Calculations on Ti3AuH3 (Pm-3n) (r2SCAN structure) with HSE06 hybrid DFT yield a mean Fermi velocity of 4.80 ×10⁵ m/s.

With HSE06 hybrid DFT, we obtain for YVB4 (Pbam) (r2SCAN structure, axes c < a < b) a mean Fermi velocity of 3.74 ×10⁵ m/s.

Calculations on YRh3B2 (P6/mmm) (r2SCAN structure) with r2SCAN meta-GGA yield a mean Fermi velocity of 6.22 ×10⁵ m/s.

With GGA-PBEsol, we obtain for CaCoSi (P4/nmm) (r2SCAN structure) (remark: without dispersion, so weakly bound layers or chains may lie too far apart) a mean Fermi velocity of 4.56 ×10⁵ m/s.

Calculations on vanadium (V) (Im-3m) (r2SCAN structure) with r2SCAN meta-GGA yield a mean Fermi velocity of 4.84 ×10⁵ m/s.

With HSE06 hybrid DFT, we obtain for Pt3Bi2S2 (I213) (r2SCAN structure) a mean Fermi velocity of 7.71 ×10⁵ m/s.

With r2SCAN+SOC, we obtain for ScAu2 (I4/mmm) (r2SCAN structure) a mean Fermi velocity of 6.83 ×10⁵ m/s.

Calculations on Zr4CuP (P4/mcc) (r2SCAN structure) with GGA-PBEsol yield a mean Fermi velocity of 2.89 ×10⁵ m/s.

Calculations on LuNiC2 (Amm2) (r2SCAN structure, axes a < b < c) with LAK (remark: the lattice has imaginary phonons at 295 K in one or more functionals) yield a mean Fermi velocity of 5.15 ×10⁵ m/s.

With LAK, we obtain for Mo2C (Pbcn) (r2SCAN structure, axes a < c < b) a mean Fermi velocity of 4.72 ×10⁵ m/s.

Calculations on La2Ni5C3 (P4/mbm) (r2SCAN structure) with LAK yield a mean Fermi velocity of 2.12 ×10⁵ m/s.

With HSE06 hybrid DFT, we obtain for HfOs (Pm-3m) (r2SCAN structure) a mean Fermi velocity of 9.01 ×10⁵ m/s.

With r2SCAN+SOC, we obtain for Bi2Nb3S6 (P6_3/mcm) (r2SCAN structure) a mean Fermi velocity of 3.39 ×10⁵ m/s.

Calculations on LuPtGa (Pnma) (r2SCAN structure, axes b < a < c) with r2SCAN+SOC yield a mean Fermi velocity of 5.54 ×10⁵ m/s.

Calculations on A15 Nb3Al (Pm-3n) (r2SCAN structure) with r2SCAN meta-GGA (remark: the lattice has imaginary phonons at 295 K in one or more functionals) yield a mean Fermi velocity of 3.01 ×10⁵ m/s.

Calculations on SrHgPb (P6_3mc) (r2SCAN structure) with r2SCAN meta-GGA yield a mean Fermi velocity of 5.87 ×10⁵ m/s.

With r2SCAN meta-GGA, we obtain for LiAuSn (P6_3/mmc) (r2SCAN structure) a mean Fermi velocity of 11.4 ×10⁵ m/s.

Calculations on La2RhSi3 (P6/mmm) (r2SCAN structure) with GGA-PBEsol yield a mean Fermi velocity of 4.31 ×10⁵ m/s.

Calculations on MoAl5 (P6_322) (r2SCAN structure) with GGA-PBEsol yield a mean Fermi velocity of 7.00 ×10⁵ m/s.

Calculations on Y5Ge3C (P63/mcm) (r2SCAN structure) with r2SCAN+SOC yield a mean Fermi velocity of 2.25 ×10⁵ m/s.

With r2SCAN+SOC, we obtain for YPdGe (Imm2) (r2SCAN structure, axes a < c < b) a mean Fermi velocity of 4.89 ×10⁵ m/s.

With GGA-PBEsol, we obtain for Sr3In11 (Immm) (r2SCAN structure, axes a < b < c) a mean Fermi velocity of 7.58 ×10⁵ m/s.

With HSE06 hybrid DFT, we obtain for CdI2-type titanium ditelluride (r2SCAN structure) (remark: without dispersion, so weakly bound layers or chains may lie too far apart; the lattice has imaginary phonons at 295 K in one or more functionals) a mean Fermi velocity of 5.34 ×10⁵ m/s.

With LAK, we obtain for CaNi12B6 (R-3m) (r2SCAN structure) a mean Fermi velocity of 3.06 ×10⁵ m/s.

Calculations on AlB2-type CaGa2 (r2SCAN structure) with LAK (remark: the lattice has imaginary phonons at 295 K in one or more functionals) yield a mean Fermi velocity of 6.86 ×10⁵ m/s.

With r2SCAN meta-GGA, we obtain for LaPd2Ga3 (P6/mmm) (r2SCAN structure) a mean Fermi velocity of 8.19 ×10⁵ m/s.

With HSE06 hybrid DFT, we obtain for face-centered cubic gold (r2SCAN structure) a mean Fermi velocity of 16.6 ×10⁵ m/s.

Calculations on LiGe (I41/a) (r2SCAN structure) with GGA-PBEsol yield a mean Fermi velocity of 4.70 ×10⁵ m/s.

Calculations on Rh5Ge3 (Pbam) (r2SCAN structure, axes c < a < b) with HSE06 hybrid DFT yield a mean Fermi velocity of 3.31 ×10⁵ m/s.

Calculations on Sc3MgRu2 (P4/mmm) (r2SCAN structure) with r2SCAN meta-GGA yield a mean Fermi velocity of 5.52 ×10⁵ m/s.

Calculations on Bi9I2 (P2_1/m) (r2SCAN structure, axes b < a < c) with r2SCAN meta-GGA (remark: without dispersion, so weakly bound layers or chains may lie too far apart) yield a mean Fermi velocity of 5.04 ×10⁵ m/s.

With r2SCAN meta-GGA, we obtain for D1a MoNi4 (r2SCAN structure) a mean Fermi velocity of 2.37 ×10⁵ m/s.